Q: What does scalar-relativistic PBE0 give for an isolated Ne⁰–Hg⁰ atom pair (collision: head-on, energy: CM frame, electronic state: lowest found) (remark: not checked against measurements)?
A: The turning-point distance for a collision energy of 1000 eV is 0.533 Å and the turning-point distance for a collision energy of 3000 eV is 0.3639 Å.

Q: What does scalar-relativistic CCSD(T) give for an isolated H⁰–Sc⁰ atom pair (collision: head-on, energy: CM frame, electronic state: lowest found) (remark: not checked against measurements)?
A: The turning-point distance for a collision energy of 1 eV is 1.183 Å, the turning-point distance for a collision energy of 3 eV is 1.078 Å, the turning-point distance for a collision energy of 10 eV is 0.874 Å, the turning-point distance for a collision energy of 30 eV is 0.652 Å, the turning-point distance for a collision energy of 100 eV is 0.4401 Å and the turning-point distance for a collision energy of 300 eV is 0.2757 Å.

Task: estimate the scalar-relativistic PBE0 result for an isolated S⁰–Hf⁰ atom pair (collision: head-on, energy: CM frame, electronic state: lowest found) (remark: not checked against measurements).
Answer: turning-point distance for a collision energy of 1000 eV 0.575 Å and turning-point distance for a collision energy of 3000 eV 0.4063 Å

Task: estimate the scalar-relativistic MP2 result for an isolated P⁰–Hg⁰ atom pair (collision: head-on, energy: CM frame, electronic state: lowest found) (remark: not checked against measurements).
Answer: turning-point distance for a collision energy of 1 eV 2.187 Å, turning-point distance for a collision energy of 3 eV 1.861 Å, turning-point distance for a collision energy of 10 eV 1.600 Å, turning-point distance for a collision energy of 30 eV 1.347 Å, turning-point distance for a collision energy of 100 eV 1.071 Å and turning-point distance for a collision energy of 300 eV 0.837 Å

Q: What does scalar-relativistic ωB97M-V give for an isolated Y⁰–In⁰ atom pair (collision: head-on, energy: CM frame, electronic state: lowest found) (remark: not checked against measurements)?
A: The turning-point distance for a collision energy of 1000 eV is 0.692 Å and the turning-point distance for a collision energy of 3000 eV is 0.4871 Å.

Task: estimate the scalar-relativistic r2SCAN result for an isolated Cl⁰–Mn⁰ atom pair (collision: head-on, energy: CM frame, electronic state: lowest found) (remark: not checked against measurements).
Answer: turning-point distance for a collision energy of 1 eV 1.610 Å, turning-point distance for a collision energy of 3 eV 1.538 Å, turning-point distance for a collision energy of 10 eV 1.384 Å, turning-point distance for a collision energy of 30 eV 1.173 Å, turning-point distance for a collision energy of 100 eV 0.902 Å and turning-point distance for a collision energy of 300 eV 0.695 Å

Task: estimate the scalar-relativistic PBE0 result for an isolated As⁰–Br⁰ atom pair (collision: head-on, energy: CM frame, electronic state: lowest found) (remark: not checked against measurements).
Answer: turning-point distance for a collision energy of 1000 eV 0.609 Å and turning-point distance for a collision energy of 3000 eV 0.423 Å

Q: What does scalar-relativistic Hartree-Fock give for an isolated Si⁰–Bi⁰ atom pair (collision: head-on, energy: CM frame, electronic state: lowest found) (remark: not checked against measurements)?
A: The turning-point distance for a collision energy of 300 eV is 0.845 Å, the turning-point distance for a collision energy of 1000 eV is 0.598 Å and the turning-point distance for a collision energy of 3000 eV is 0.4142 Å.

Q: What does scalar-relativistic Hartree-Fock give for an isolated Mg⁰–Ge⁰ atom pair (collision: head-on, energy: CM frame, electronic state: lowest found) (remark: not checked against measurements)?
A: The turning-point distance for a collision energy of 1000 eV is 0.4562 Å and the turning-point distance for a collision energy of 3000 eV is 0.302 Å.

Task: estimate the scalar-relativistic CCSD(T) result for an isolated pair of neutral Rb and Xe atoms (lowest electronic state found, head-on collision, by centre-of-mass energy) (remark: not checked against measurements).
Answer: turning-point distance for a collision energy of 1 eV 2.836 Å, turning-point distance for a collision energy of 3 eV 2.480 Å, turning-point distance for a collision energy of 10 eV 2.077 Å, turning-point distance for a collision energy of 30 eV 1.696 Å, turning-point distance for a collision energy of 100 eV 1.292 Å and turning-point distance for a collision energy of 300 eV 0.973 Å

Q: What does scalar-relativistic Hartree-Fock give for an isolated Y⁰–Pb⁰ atom pair (collision: head-on, energy: CM frame, electronic state: lowest found) (remark: not checked against measurements; lacks spin-orbit coupling, which matters here)?
A: The turning-point distance for a collision energy of 1 eV is 2.388 Å, the turning-point distance for a collision energy of 3 eV is 2.230 Å, the turning-point distance for a collision energy of 10 eV is 1.912 Å, the turning-point distance for a collision energy of 30 eV is 1.608 Å and the turning-point distance for a collision energy of 100 eV is 1.272 Å.

Q: What does scalar-relativistic PBE0 give for an isolated Be⁰–Br⁰ atom pair (collision: head-on, energy: CM frame, electronic state: lowest found) (remark: not checked against measurements)?
A: The turning-point distance for a collision energy of 1 eV is 1.436 Å, the turning-point distance for a collision energy of 3 eV is 1.371 Å, the turning-point distance for a collision energy of 10 eV is 1.226 Å, the turning-point distance for a collision energy of 30 eV is 1.020 Å, the turning-point distance for a collision energy of 100 eV is 0.739 Å and the turning-point distance for a collision energy of 300 eV is 0.520 Å.

Q: What does scalar-relativistic CCSD(T) give for an isolated Ge⁰–Ir⁰ atom pair (collision: head-on, energy: CM frame, electronic state: lowest found) (remark: not checked against measurements; lacks spin-orbit coupling, which matters here)?
A: The turning-point distance for a collision energy of 1 eV is 1.721 Å, the turning-point distance for a collision energy of 3 eV is 1.670 Å, the turning-point distance for a collision energy of 10 eV is 1.548 Å, the turning-point distance for a collision energy of 30 eV is 1.372 Å, the turning-point distance for a collision energy of 100 eV is 1.135 Å and the turning-point distance for a collision energy of 300 eV is 0.903 Å.

Q: What does scalar-relativistic CCSD(T) give for an isolated Kr⁰–Hg⁰ atom pair (collision: head-on, energy: CM frame, electronic state: lowest found) (remark: not checked against measurements)?
A: The turning-point distance for a collision energy of 1 eV is 2.604 Å, the turning-point distance for a collision energy of 3 eV is 2.241 Å, the turning-point distance for a collision energy of 10 eV is 1.854 Å, the turning-point distance for a collision energy of 30 eV is 1.534 Å, the turning-point distance for a collision energy of 100 eV is 1.217 Å and the turning-point distance for a collision energy of 300 eV is 0.963 Å.

Q: What does scalar-relativistic ωB97M-V give for an isolated C⁰–Na⁰ atom pair (collision: head-on, energy: CM frame, electronic state: lowest found) (remark: not checked against measurements)?
A: The turning-point distance for a collision energy of 1 eV is 1.579 Å, the turning-point distance for a collision energy of 3 eV is 1.461 Å, the turning-point distance for a collision energy of 10 eV is 1.175 Å, the turning-point distance for a collision energy of 30 eV is 0.875 Å, the turning-point distance for a collision energy of 100 eV is 0.620 Å and the turning-point distance for a collision energy of 300 eV is 0.4347 Å.

Q: What does scalar-relativistic PBE0 give for an isolated pair of neutral Fe and Pd atoms (lowest electronic state found, head-on collision, by centre-of-mass energy) (remark: not checked against measurements)?
A: The turning-point distance for a collision energy of 1 eV is 1.760 Å, the turning-point distance for a collision energy of 3 eV is 1.671 Å, the turning-point distance for a collision energy of 10 eV is 1.503 Å, the turning-point distance for a collision energy of 30 eV is 1.287 Å, the turning-point distance for a collision energy of 100 eV is 1.030 Å and the turning-point distance for a collision energy of 300 eV is 0.810 Å.

Task: estimate the scalar-relativistic CCSD(T) result for an isolated Ni⁰–Sn⁰ atom pair (collision: head-on, energy: CM frame, electronic state: lowest found) (remark: not checked against measurements; a point of its curve is missing).
Answer: turning-point distance for a collision energy of 30 eV 1.352 Å

Task: estimate the scalar-relativistic PBE0 result for an isolated Rb⁰–Y⁰ atom pair (collision: head-on, energy: CM frame, electronic state: lowest found) (remark: not checked against measurements).
Answer: turning-point distance for a collision energy of 1 eV 2.535 Å, turning-point distance for a collision energy of 3 eV 2.211 Å, turning-point distance for a collision energy of 10 eV 1.856 Å, turning-point distance for a collision energy of 30 eV 1.531 Å, turning-point distance for a collision energy of 100 eV 1.191 Å and turning-point distance for a collision energy of 300 eV 0.901 Å

Task: estimate the scalar-relativistic ωB97M-V result for an isolated He⁰–As⁰ atom pair (collision: head-on, energy: CM frame, electronic state: lowest found) (remark: not checked against measurements).
Answer: turning-point distance for a collision energy of 1000 eV 0.2316 Å and turning-point distance for a collision energy of 3000 eV 0.1319 Å

Q: What does scalar-relativistic LDA give for an isolated H⁰–Pt⁰ atom pair (collision: head-on, energy: CM frame, electronic state: lowest found) (remark: not checked against measurements)?
A: The turning-point distance for a collision energy of 300 eV is 0.3741 Å, the turning-point distance for a collision energy of 1000 eV is 0.2251 Å and the turning-point distance for a collision energy of 3000 eV is 0.1313 Å.

Q: What does scalar-relativistic PBE0 give for an isolated pair of neutral O and V atoms (lowest electronic state found, head-on collision, by centre-of-mass energy) (remark: not checked against measurements)?
A: The turning-point distance for a collision energy of 1 eV is 1.188 Å, the turning-point distance for a collision energy of 3 eV is 1.153 Å, the turning-point distance for a collision energy of 10 eV is 1.062 Å, the turning-point distance for a collision energy of 30 eV is 0.917 Å, the turning-point distance for a collision energy of 100 eV is 0.725 Å and the turning-point distance for a collision energy of 300 eV is 0.554 Å.

Task: estimate the scalar-relativistic LDA result for an isolated pair of neutral He and Cu atoms (lowest electronic state found, head-on collision, by centre-of-mass energy) (remark: not checked against measurements).
Answer: turning-point distance for a collision energy of 1000 eV 0.223 Å and turning-point distance for a collision energy of 3000 eV 0.1238 Å

Q: What does scalar-relativistic ωB97M-V give for an isolated Te⁰–Tl⁰ atom pair (collision: head-on, energy: CM frame, electronic state: lowest found) (remark: not checked against measurements)?
A: The turning-point distance for a collision energy of 300 eV is 1.044 Å, the turning-point distance for a collision energy of 1000 eV is 0.782 Å and the turning-point distance for a collision energy of 3000 eV is 0.574 Å.

Q: What does scalar-relativistic MP2 give for an isolated Xe⁰–Hf⁰ atom pair (collision: head-on, energy: CM frame, electronic state: lowest found) (remark: not checked against measurements; lacks spin-orbit coupling, which matters here)?
A: The turning-point distance for a collision energy of 1 eV is 2.593 Å, the turning-point distance for a collision energy of 3 eV is 2.280 Å, the turning-point distance for a collision energy of 10 eV is 1.935 Å, the turning-point distance for a collision energy of 30 eV is 1.621 Å and the turning-point distance for a collision energy of 100 eV is 1.289 Å.

Task: estimate the scalar-relativistic r2SCAN result for an isolated N⁰–Bi⁰ atom pair (collision: head-on, energy: CM frame, electronic state: lowest found) (remark: not checked against measurements).
Answer: turning-point distance for a collision energy of 1000 eV 0.4918 Å and turning-point distance for a collision energy of 3000 eV 0.3273 Å

Task: estimate the scalar-relativistic PBE0 result for an isolated Cl⁰–Y⁰ atom pair (collision: head-on, energy: CM frame, electronic state: lowest found) (remark: not checked against measurements).
Answer: turning-point distance for a collision energy of 1000 eV 0.538 Å and turning-point distance for a collision energy of 3000 eV 0.3654 Å

Task: estimate the scalar-relativistic CCSD(T) result for an isolated Ne⁰–Xe⁰ atom pair (collision: head-on, energy: CM frame, electronic state: lowest found) (remark: the same calculation in r2SCAN missed its lab check on noble gases' repulsion below 80 eV).
Answer: turning-point distance for a collision energy of 1 eV 2.357 Å, turning-point distance for a collision energy of 3 eV 2.037 Å, turning-point distance for a collision energy of 10 eV 1.655 Å, turning-point distance for a collision energy of 30 eV 1.298 Å, turning-point distance for a collision energy of 100 eV 0.991 Å and turning-point distance for a collision energy of 300 eV 0.754 Å

Task: estimate the scalar-relativistic ωB97M-V result for an isolated Mg⁰–Fe⁰ atom pair (collision: head-on, energy: CM frame, electronic state: lowest found) (remark: not checked against measurements).
Answer: turning-point distance for a collision energy of 1000 eV 0.4266 Å and turning-point distance for a collision energy of 3000 eV 0.2808 Å

Task: estimate the scalar-relativistic r2SCAN result for an isolated Si⁰–Rb⁰ atom pair (collision: head-on, energy: CM frame, electronic state: lowest found) (remark: not checked against measurements).
Answer: turning-point distance for a collision energy of 1000 eV 0.512 Å and turning-point distance for a collision energy of 3000 eV 0.3348 Å

Q: What does scalar-relativistic MP2 give for an isolated pair of neutral Sr and Hg atoms (lowest electronic state found, head-on collision, by centre-of-mass energy) (remark: not checked against measurements)?
A: The turning-point distance for a collision energy of 1000 eV is 0.724 Å and the turning-point distance for a collision energy of 3000 eV is 0.526 Å.

Q: What does scalar-relativistic ωB97M-V give for the Rb–Rb pair (neutral atoms, isolated) (collision: head-on, energy: CM frame, electronic state: lowest found) (remark: not checked against measurements)?
A: The turning-point distance for a collision energy of 1 eV is 2.622 Å, the turning-point distance for a collision energy of 3 eV is 2.296 Å, the turning-point distance for a collision energy of 10 eV is 1.919 Å, the turning-point distance for a collision energy of 30 eV is 1.572 Å, the turning-point distance for a collision energy of 100 eV is 1.200 Å and the turning-point distance for a collision energy of 300 eV is 0.893 Å.

Task: estimate the scalar-relativistic Hartree-Fock result for an isolated Mg⁰–P⁰ atom pair (collision: head-on, energy: CM frame, electronic state: lowest found) (remark: not checked against measurements).
Answer: turning-point distance for a collision energy of 1 eV 2.035 Å, turning-point distance for a collision energy of 3 eV 1.830 Å, turning-point distance for a collision energy of 10 eV 1.516 Å, turning-point distance for a collision energy of 30 eV 1.154 Å, turning-point distance for a collision energy of 100 eV 0.821 Å and turning-point distance for a collision energy of 300 eV 0.599 Å